| Compound | System | Method | Remark | r‡(H–N) for the reacting atoms [angstrom] | r‡(Hf–O) for the reacting atoms [angstrom] | r‡(O–H) for the reacting atoms [angstrom] | r‡(Hf–N) for the reacting atoms [angstrom] |
|---|---|---|---|---|---|---|---|
| wurtzite-phase ZnO(0001) hydroxylated to a coverage of 5.6 bridge-bonded OH per nm² | reaction O-H* + Hf(NMe2)4 → O-Hf(NMe2)3* + HNMe2 (Hf(NMe2)4 = tetrakis(dimethylamido)hafnium) at a full inhibitor layer of (dimethylamino)trimethylsilane (bound by SiMe3(NMe2) + H* → SiC3H9* + C2H7N; 2.8 per nm²), less one molecule per cell,, A = 1.44 nm² per cell | r2SCAN+rVV10 | other bonds change too; the polar slab has an unscreened field | 1.41 | 2.08 | 1.12 | 3.28 |
| OH-terminated hexagonal La2O3(0001) at a coverage of 10.0 OH nm⁻² | reaction O-H* + Hf(NMe2)4 → O-Hf(NMe2)3* + HNMe2 (Hf(NMe2)4 = tetrakis(dimethylamido)hafnium) at a full inhibitor layer of aniline (bound by aniline + OH* → C6H6N* + H2O; 3.3 per nm²), less one molecule per cell,, A = 1.20 nm² per cell | r2SCAN+rVV10 | the slab has a lower form; the surface has many forms, and lower ones may exist | 1.30 | 2.22 | 1.21 | 2.24 |